Simulation summary

formula & symmetry & system & theory & result & observed \\
\hline
vacancy-ordered double perovskite rubidium chloroplatinate & Fm$\bar{3}$m & - & PET-OMat-S (machine-learned potential) & ΔH$_f$ -1.43 eV atom⁻¹ & formation enthalpy = -1245.6 kJ/mol, or -1.4344 eV/atom (298 K) \\
β-elemental thallium & - & - & PET-OMAD-S (machine-learned potential) & bulk elastic modulus 34 GPa & Tl (hcp, P63/mmc): bulk modulus = 35.9 GPa \\
TiHf$_2$N$_3$ & P$\bar{3}$m1 & in the Hf$_2$TiC$_3$ lattice & LDA & density of states N(E) averaged over approximately E$_F$ ± 0.2 eV 0.367 states/eV per atom & - \\
rock-salt titanium(IV) carbide & Fm$\bar{3}$m & - & r2SCAN & bulk elastic modulus 264 GPa & bulk modulus = 242.2 GPa (rock-salt) \\